First-principles data

Within PBEsol, structurally amorphous W80O20 (quenched from the melt) (remark: a learned potential made the glass) is found to have a typical distance from O to the nearest atom of the same element of 2.47 angstrom, a typical O→W NN distance of 2.00 angstrom and a typical distance from W to the nearest atom of the same element of 2.59 angstrom.